DFT results

At the PBEsol ΔSCF on r²SCAN+rVV10 geometries level, a C atom (in C4H10GaO3; bonded to 2 H, O and C) of the adsorbed product of the step O-GaEt2* + O3 → O-GaEt(CH2CH2-OOOH)* (earlier: GaEt3 binds at O-H and loses Et as C2H6) on hydroxylated β-Ga2O3(010) at a terminal OH coverage of 5.8 nm⁻² and a bridging OH coverage of 5.8 nm⁻² (θ = 0.73 nm⁻²) (remark: its lab check passed, but had no case like this; the product may have lower forms) shows a core-level C 1s binding energy (from the vacuum level of the adsorbate-free surface, calibrated to one measured line) of 291.38 eV.

According to r²SCAN ΔSCF on r²SCAN+rVV10 geometries, a C atom (in C10H14IrO4; bonded to O and 2 C; one of 4 alike) of the adsorbed product of the step O-H* + Ir(acac)3 → O-Ir(acac)2* + Hacac on hydroxylated monoclinic HfO2(-111) surface (2.3 terminal OH/nm², 2.3 bridging OH/nm²) (θ = 0.76 nm⁻²) (remark: its lab check passed, but had no case like this; the product may have lower forms; less sure, as electrons probably drifted into a level that the hole pulls down) has a core-level C 1s binding energy (from the vacuum level of the adsorbate-free surface, calibrated to one measured line) of 291.63 eV.

At the HSE06 ΔSCF on r²SCAN+rVV10 geometries level, a C atom (bonded to O and 2 C, and to O of the surface) of intact adsorbed acetone on OH-terminated m-ZrO2(-111) (4.5 bridging OH nm⁻²) (θ = 0.75 nm⁻²) (remark: its lab check passed, but had no case like this; a bond of the surface opens) shows a core-level C 1s binding energy (from the vacuum level of the adsorbate-free surface, calibrated to one measured line) of 292.58 eV.

At the HSE06 ΔSCF on r²SCAN+rVV10 geometries level, a C atom (bonded to O and 2 C, and to C of the surface; one of 2 alike) of intact adsorbed acetylacetone (enol) on bare diamond(100) with an (2×1) reconstruction of symmetric dimers (θ = 0.99 nm⁻²) (remark: at best metastable, as a reacted form is lower) shows a core-level C 1s binding energy (from the vacuum level of the adsorbate-free surface, calibrated to one measured line) of 291.90 eV and a core-level C 1s binding-energy shift (relative to the substrate's own line) of 0.90 eV.

At the r²SCAN ΔSCF on r²SCAN+rVV10 geometries level, a C atom (bonded to N and 2 C; C-N 1.35 Å, C-C 1.40 to 1.41 Å) of intact adsorbed benzotriazole on TiO2(101) (anatase, clean surface) (θ = 0.86 nm⁻²) (remark: its lab check passed, but had no case like this) shows a core-level C 1s binding energy (from the vacuum level of the adsorbate-free surface, calibrated to one measured line) of 291.49 eV.

According to r²SCAN ΔSCF on r²SCAN+rVV10 geometries, a C atom (in C2H5; bonded to 3 H and C) of reacted ZnEt2 (split into C2H5Zn (on N) and C2H5 (on Si)) on β-Si3N4 (10-10) surface without adsorbates (θ = 0.76 nm⁻²) (remark: its lab check passed, but had no case like this; other products may be lower) has a core-level C 1s binding energy (from the vacuum level of the adsorbate-free surface, calibrated to one measured line) of 290.43 eV.

At the r²SCAN ΔSCF on r²SCAN+rVV10 geometries level, a C atom (in C2H6Al; bonded to 3 H and Al; C-Al 2.02 Å) of reacted AlMe3 (split into C2H6Al (on O) and CH3 (on Zn)) on hydroxylated wurtzite ZnO(0001), with 5.6 bridging OH per nm² (coverage 0.92 per nm²) (remark: its lab check passed, but had no case like this; the slab has an unscreened polarization field; the slab's own field lowers the top's lines by roughly 0.2 eV against the substrate's; other products may be lower) shows a core-level C 1s binding energy (from the vacuum level of the adsorbate-free surface, calibrated to one measured line) of 286.66 eV.

At the HSE06 ΔSCF on r²SCAN+rVV10 geometries level, a C atom (in a molecule with no bond to the surface; bonded to 3 H and C; one of 2 alike) of intact adsorbed SiHMe(OEt)2 on α-cristobalite SiO2(101) with 4.9 Q³ silanols/nm² (θ = 0.61 nm⁻²) (remark: its lab check passed, but had no case like this) shows a core-level C 1s binding energy (from the vacuum level of the adsorbate-free surface, calibrated to one measured line) of 290.56 eV.

At the r²SCAN ΔSCF on r²SCAN+rVV10 geometries level, a C atom (bonded to 3 H and N; one of 4 alike) of intact adsorbed SiH2(NMe2)2 on bare α-Al2O3(0001) (coverage 0.73 per nm²) (remark: its lab check passed, but had no case like this; partly dissociated, with a bond stretched by over 18%; a bond of the surface opens) shows a core-level C 1s binding energy (from the vacuum level of the adsorbate-free surface, calibrated to one measured line) of 290.73 eV.

At the r²SCAN ΔSCF on r²SCAN+rVV10 geometries level, a C atom (bonded to 3 H and N; one of 6 alike) of intact adsorbed HfCp(NMe2)3 on bare Ge(100) in the p(2×2) buckled-dimer reconstruction (θ = 0.78 nm⁻²) (remark: its lab check passed, but had no case like this; partly dissociated, with a bond stretched by over 18%) shows a core-level C 1s binding energy (from the vacuum level of the adsorbate-free surface, calibrated to one measured line) of 290.52 eV.

According to PBEsol ΔSCF on r²SCAN+rVV10 geometries, a C atom (bonded to H, O and 2 C; C-O 1.42 Å, C-C 1.52 Å) of intact adsorbed Hf(OiPr)4 on bare (0001)-oriented ruthenium surface (θ = 0.63 nm⁻²) (remark: its lab check passed, but had no case like this; a charge-transfer final state, so the main line may lie higher) has a core-level C 1s binding energy (from the Fermi level, calibrated to one measured line) of 286.33 eV.

At the PBEsol ΔSCF on r²SCAN+rVV10 geometries level, a C atom (bonded to O and Co, and to 2 Ru and Al of the surface; one of 2 alike) of intact adsorbed dicobalt hexacarbonyl tert-butylacetylene on clean RuAl(110) surface (θ = 1.00 nm⁻²) (remark: its lab check passed, but had no case like this; partly dissociated, with a bond stretched by over 18%; at best metastable, as a reacted form is lower) shows a core-level C 1s binding energy (from the Fermi level, calibrated to one measured line) of 285.55 eV.

At the r²SCAN ΔSCF on r²SCAN+rVV10 geometries level, a C atom (bonded to 3 H and O; one of 4 alike) of intact adsorbed Hf(OMe)4 on fully NH-covered TiN(111), with NH on the N sites that continue the bulk lattice (θ = 1.08 nm⁻²) (remark: its lab check passed, but had no case like this; an idealized termination; the hole is probably overscreened in this small cell) shows a core-level C 1s binding energy (from the Fermi level, calibrated to one measured line) of 286.28 eV.

At the PBEsol ΔSCF on r²SCAN+rVV10 geometries level, a C atom (bonded to 3 H and N; one of 8 alike) of intact adsorbed Hf(NMe2)4 on bare (111)-oriented platinum surface (θ = 0.94 nm⁻²) (remark: its lab check passed, but had no case like this) shows a core-level C 1s binding energy (from the Fermi level, calibrated to one measured line) of 284.55 eV.

At the r²SCAN ΔSCF on r²SCAN+rVV10 geometries level, a C atom (bonded to H and 2 C; one of 3 alike) of intact adsorbed pyridine on hydroxylated h-La2O3(0001) with 10.0 OH nm⁻² (θ = 0.83 nm⁻²) (remark: its lab check passed, but had no case like this; one of several forms of this termination; the surface is metastable, as it has a lower form; a little less sure, as it converged slowly) shows a core-level C 1s binding energy (from the vacuum level of the adsorbate-free surface, calibrated to one measured line) of 289.83 eV.

According to r²SCAN ΔSCF on r²SCAN+rVV10 geometries, a C atom (bonded to 3 H and In; C-In 2.18 Å) of intact adsorbed (3-dimethylaminopropyl)dimethylindium on amorphous InGaZnO4 with 6.9 OH per nm² (coverage 0.86 per nm²) (remark: its lab check passed, but had no case like this; one small patch, and a learned potential made the glass; the surface is metastable, as it has a lower form; partly dissociated, with a bond stretched by over 18%; a bond of the surface opens) has a core-level C 1s binding energy (from the vacuum level of the adsorbate-free surface, calibrated to one measured line) of 288.13 eV.